Simulation summary

crystal, system, theory, remark, areal density of contacts between zirconium in the film and titanium in the electrode [per nm²], shortest Zr(film)–Ti(electrode) distance [Å], average Zr(film)–Ti(electrode) bond length [Å]
"TiN/o-Hf₀.₅Zr₀.₅O₂/TiN stack in short circuit ((001)-oriented Pca2_1 film, Ti-terminated (111) electrodes)", "8 cation planes thick, ordered alloy, rock-salt TiN strained to fit the film, abrupt single-domain model, polarization counted from cubic fluorite, with 1 O removed for each outermost cation at its top interface, polarized away from the top interface, at the interface that the polarization points toward", r²SCAN+rVV10, not checked against measurements; the film became distorted at an interface; the film reconstructed here, 13.9, 2.89, 3.37